Calculated properties

Within PBEsol, B2 nickel monoaluminide [Pm-3m] (+2% uniaxial deformation along [110], cell otherwise fixed) (remark: without LO-TO splitting) is found to have a highest-frequency Γ mode without LO–TO splitting of 305 cm-1.
Within PET-MAD-S 1.6 (machine-learned potential), ZrTi3Ge2 [I4mm] (remark: without LO-TO splitting) is found to have a highest-frequency Γ mode without LO–TO splitting of 324 cm-1.
Within r²SCAN, SmBi2O4Cl [P4/mmm] (remark: doubtful: the cell isn't fully relaxed; without LO-TO splitting) is found to have a highest-frequency Γ mode without LO–TO splitting of 531 cm-1.
In3AlP3As [Pmm2] was studied in r²SCAN (remark: without LO-TO splitting), where its highest-frequency Γ mode without LO–TO splitting equals 394 cm-1.